r²SCAN shifted to the HSE06 gap + spin-orbit coupling predicts that Rb₂NaIrH₆ (#225) has an onset of direct absorption at 10 per μm of 4.88 eV, a direct absorption at 589 nm of 0.00 per μm and an efficiency of an ideal solar cell 0.5 μm thick by direct absorption of 0.1 %.

r²SCAN+rVV10 shifted to the HSE06 gap predicts that AgSeCl₄ (#15) has an onset of direct absorption at 10 per μm of 1.28 eV and an efficiency of an ideal solar cell 0.5 μm thick by direct absorption of 22.8 %.

r²SCAN+rVV10 shifted to the HSE06 gap gives Tl₂TcCl₆ (#225) an onset of direct absorption at 10 per μm of 3.18 eV, a direct absorption at 589 nm of 0.00 per μm and an efficiency of an ideal solar cell 0.5 μm thick by direct absorption of 2.7 %.

r²SCAN+U shifted to the HSE06 gap gives Rb₂NaWF₆ (#225) an onset of direct absorption at 10 per μm of 8.20 eV, a direct absorption at 589 nm of 0.00 per μm and an efficiency of an ideal solar cell 0.5 μm thick by direct absorption of 0.0 %.